Task: estimate the RPBE result for the (001) surface of GaSn2Bi (I-42d).
Answer: γ_surf 0.31 J m-2

Q: What does r²SCAN give for HfSiO (P4/nmm)?
A: The volume per atom is 14.7 Å³ per atom.